{"compound": "Sc2Ni2Ge", "space_group": "Immm", "method": "DFT-r2SCAN", "shear modulus [GPa]": 44, "Young's modulus [GPa]": 118}
{"compound": "LaIr₂Be₂", "space_group": "I4/mmm", "method": "DFT-r2SCAN", "shear modulus [GPa]": 54, "Young's modulus [GPa]": 138}
{"compound": "LiRhSi", "space_group": "Pnma", "method": "DFT-r2SCAN", "shear modulus [GPa]": 35, "Young's modulus [GPa]": 95}
{"compound": "HfCu₄Ga₃", "space_group": "P4/mmm", "method": "DFT-r2SCAN", "shear modulus [GPa]": 38, "Young's modulus [GPa]": 104}